{"compound": "V_As defect in the vicinity of the interface between Al2O3 and the Ga-terminated (001) surface of GaAs", "system": "1.7 Å deep in GaAs, measured from interface 1 (upper cation-terminated (001) face of GaAs against Al2O3), 4 Ga neighbours", "method": "HSE", "remark": "one site in one model; one charge is only metastable; the defect moves or rebonds away from this site; includes a wider rearrangement of the stack; a lower state of another sort isn't counted; not converged with the cell's size; this method missed its lab check", "vertical level above valence band of GaAs (charge +2 to +1) [eV]": 0.12, "relaxation energy after the vertical transition (charge +2 to +1) [eV]": 0.24, "vertical level above valence band of GaAs (charge +1 to +2) [eV]": -0.25, "relaxation energy after the vertical transition (charge +1 to +2) [eV]": 0.13, "mass-weighted displacement ΔQ between the charge states (+2/+1) [amu^½ Å]": 2.4}